Calculations on the (101) surface of SrNi2Si2 (I4/mmm) (3.7 Å film) with DFT (LDA) yield a work function of 4.5 eV. With hybrid DFT (HSE06), we obtain for the (1 0 0) facet of TiRhSi (titanium rhodium silicide) (Pnma, No. 62) (9.3 Å thick film) a work function of 3.3 eV. Calculations on the (110) surface of Rh2AgSi (P4/mmm) (4.0 Å film) with r²SCAN+SOC yield a work function of 4.7 eV. With DFT (r2SCAN), we obtain for the (110) surface of CoNi5 (P4/mmm) (5.2 Å film) a work function of 4.9 eV. With hybrid DFT (HSE06), we obtain for the (11-20) facet of Ru-Ni compound RuNi (P3m1, No. 156) (3.9 Å thick film) (remark: doubtful) a work function of 4.1 eV. Calculations on the (1 0 0) facet of V-Mo compound V8Mo (I4/mmm, No. 139) (13.4 Å thick film) with DFT (PBEsol) yield a work function of 3.9 eV. Calculations on the (11-20) facet of TiPt3Si6 (titanium platinum silicide) (P3m1, No. 156) (5.7 Å thick film) with DFT (r2SCAN) yield a work function of 4.6 eV. Calculations on the (11-20) facet of Ti-Ru compound Ti4Ru (R-3m, No. 166) (6.6 Å thick film) with vdW-DF yield a work function of 3.7 eV. With DFT (r2SCAN), we obtain for the (0 1 0) facet of Sr2Ag2Ge (strontium silver germanide) (C2/c, No. 15) (8.9 Å thick film) a work function of 2.9 eV. With hybrid DFT (HSE06), we obtain for the (11-20) facet of Y-Sc-Au-Ga compound YScAu2Ga2 (P-3m1, No. 164) (8.8 Å thick film) a work function of 4.3 eV. With DFT (LDA), we obtain for the (10-10) facet of Y-Ru-In compound Y2RuIn3 (P63/mmc, No. 194) (10.0 Å thick film) a work function of 3.6 eV. Calculations on the (1 0 0) facet of NbWB (niobium tungsten boride) (Cmcm, No. 63) (8.1 Å thick film) with DFT (r2SCAN) yield a work function of 4.2 eV. With HISS, we obtain for the (11-20) facet of Hf3ZrC2Sn2 (P3m1, No. 156) (8.3 Å thick film) a work function of 3.7 eV. Calculations on the (1 0 0) facet of LaIrSbO (P4/nmm, No. 129) (10.5 Å thick film) with HSEsol+SOC yield a work function of 3.6 eV. With DFT (PBEsol), we obtain for the (110) surface of TiMnFePt (F-43m) (6.4 Å film) (remark: doubtful) a work function of 4.6 eV. With hybrid DFT (HSE06), we obtain for molybdenum-site chromium (next to 6 Se) in a sheet of NbMo2Se4Te2 (1 out of 6) (remark: doubtful: the cells may differ in a second way, such as a distortion that only some of them made, so their differences needn't come from the stated change) a work function of 5.4 eV. Calculations on the (0 1 0) facet of CaNi2P4 (calcium nickel phosphide) (Fddd, No. 70) (9.2 Å thick film) with DFT (PBEsol) yield a work function of 4.1 eV. Calculations on the (1 0 0) facet of Fe-Al compound Fe3Al (I4/mmm, No. 139) (8.0 Å thick film) with DFT (r2SCAN) yield a work function of 4.8 eV. Calculations on a (010) film of La2AgSi (about 9 Å thick (on the ordered crystal's own axes), with Li for the outermost Ag) with hybrid DFT (HSE06) (remark: doubtful: this k-mesh is coarse for a metal) yield a work function of 2.8 eV. Calculations on the (10-10) facet of La-Pt-Ni-Sn compound La3Pt2NiSn3 (P-62m, No. 189) (13.1 Å thick film) with HSEsol yield a work function of 2.8 eV. Calculations on the (1 0 0) facet of Pt-Au-Cu compound Pt3Au2Cu4 (C2/m, No. 12) (8.0 Å thick film) with DFT (PBEsol) yield a work function of 5.0 eV. With DFT (LDA), we obtain for the (1 1 0) facet of Ir-Pt-Al compound Ir4PtAl5 (P4/mmm, No. 123) (4.1 Å thick film) a work function of 5.2 eV. With r²SCAN+rVV10, we obtain for the (1 1 0) facet of Ru-Cu-Al compound RuCu2Al3 (P4/mmm, No. 123) (12.8 Å thick film) a work function of 4.8 eV. With BEEF-vdW, we obtain for the (111) surface of Mg6Si2N (Fm-3m) (14.6 Å film) a work function of 4.0 eV. With DFT (PBEsol), we obtain for a (110) film of VMnAl2 (about 12 Å thick) a work function of 4.7 eV. Calculations on the (11-20) facet of Y-Pt-Al compound YPt2Al (R-3m, No. 166) (4.3 Å thick film) with DFT (r2SCAN) yield a work function of 4.3 eV. With vdW-DF-cx, we obtain for the (0 0 1) facet of Ca-La-Zn compound CaLa2Zn (Immm, No. 71) (12.3 Å thick film) a work function of 1.6 eV. Calculations on the (1 0 0) facet of CaFeNiSi2 (calcium iron nickel silicide) (I-4m2, No. 119) (11.6 Å thick film) with WC yield a work function of 3.7 eV. With DFT (LDA), we obtain for the (1 1 0) facet of Mn-Ag-Al compound MnAgAl2 (P4/mmm, No. 123) (5.9 Å thick film) a work function of 4.5 eV. With DFT (r2SCAN), we obtain for the (110) surface of MgSc2Fe (P4/mmm) (6.6 Å film) a work function of 3.7 eV. With DFT (LDA), we obtain for the (1 0 0) facet of V-Ni compound V2Ni13 (P-1, No. 2) (8.5 Å thick film) a work function of 4.9 eV. Calculations on the (11-20) surface of Hf2PdP2 (P63/mmc) (7.8 Å film) with r²SCAN+SOC yield a work function of 4.3 eV.